Simulation summary

## the gas-phase ion-pair formation e⁻ + AlH2(OSiMe3) → AlH(OSiMe3)⁺ (rearranged) + H⁻ + e⁻
ωB97M-V//ωB97X-D3(BJ) results
remark: not checked against measurements
thermochemical threshold at 0 K: 9.20 eV

## nitrided SiO2 on Si0.75Ge0.25(110) strained to Si, mean line of the regular Si atoms inside the amorphous SiO2 in a stack
r2SCAN ΔSCF on HSE06 geometries results
remark: one small model of the interface; the frozen core made Si's shifts 12% too large in test molecules; includes this model's interface dipole
Si 2p binding energy shift relative to the average inside the Si₀.₇₅Ge₀.₂₅ layer: 4.04 eV

## Si, complex formed by a substitutional Pt impurity and a substitutional Ga impurity, total magnetization (μB): 0 for q = +1, 1 for q = 0
DD-r2SCAN results
charge-state transition level (0/+1) referenced to the VBM: 0.42 eV
donor ionization energy (0/+1): 0.73 eV

## aqueous cleavage of the Si-N bond of Si(NH2)3-N(SiH3)2 (a cluster model of silicon nitride) by acetic acid, explicit solvation by 3 further H2O, 1 mol dm⁻³ etchant, by an associative mechanism
LC-ωPBE-D3(BJ)/SMD//B3LYP-D4 results
remark: this method missed its lab check
free energy of the pre-reaction complex with respect to the isolated reactants at 25 °C: -3.7 kJ mol⁻¹
first transition-state free energy referenced to the reactants at infinite separation (silicon–oxygen bond formation, 25 °C): 38.7 kJ mol⁻¹
free energy of intermediate 1 (adduct) at 25 °C with respect to the separated reactants: -0.1 kJ mol⁻¹
free energy at 25 °C of the second activated complex (3 hydrogen transfers) relative to the sum of the individual reactant free energies: 39.2 kJ mol⁻¹
relative Gibbs energy of the adduct INT2 (25 °C, separated reactants as zero): -50.3 kJ mol⁻¹
G(TS3, Si-O forming) − G(separated reactants) at 25 °C: 1.4 kJ mol⁻¹

## first transition state in the aqueous cleavage of the Si-O bond of Si(OH)2-O in the ring Si(OH)2O(SiH2O)4 (a cluster model of SiO2) by HF2⁻, 3 further explicit waters, etchant at 1 mol/L, associative path; at this point: Si-F forms
ωB97M-V/SMD//B3LYP-D4 results
Si-O Wiberg bond order (bond to the leaving group): 0.67
net atomic charge of the silicon centre from intrinsic atomic orbitals: 1.89 e
IAO charge on the leaving O: -1.01 e
Si-F Wiberg bond order (forming bond): 0.25

## dissociative ionization of gaseous SnH₂Cl by electron impact to give rearranged SnHCl⁺, neutral H and 2 outgoing electrons
ωB97M-V//ωB97X-D3(BJ) results
remark: not checked against measurements
thermochemical threshold at 0 K: 10.08 eV

## a-SiN:H with 20 at.% H (Si₄₄N₆₂H₂₆ model), reaction Si-H + HF → Si-F + H2 of one molecule with one Si-H bond, one 1.48 Å bond chosen for a low-energy saddle point, first shell of the attacked Si: H at 1.48 Å and N at 1.69, 1.72 and 1.78 Å, first shell of the leaving H: 1 Si
r2SCAN+rVV10 results
remark: this method missed its lab check on reaction energies; the glass is a bond-switching model
ΔG_rxn (25 °C, gas-phase byproduct, each gas at 1 bar): -1.61 eV
ΔG_rxn (400 °C, gas-phase byproduct, each gas at 1 bar): -1.52 eV
ΔG_rxn (900 °C, gas-phase byproduct, each gas at 1 bar): -1.44 eV

## β-Si₃N₄, N on the Si site, charge -2, spin 1/2, about C1 symmetry, nucleus: Si with 4 N at 1.73 to 1.78 Å, 2.76 Å from the atom with the most spin
HSE06 results
net unpaired spin inside the atomic Voronoi polyhedron: 0.017 electrons
s-projected spin magnetization within the atom's PAW sphere: 0.002 electrons
spin-up minus spin-down p occupation in the atom's PAW sphere: 0.004 electrons
d contribution to the site's PAW-sphere spin magnetisation: 0.004 electrons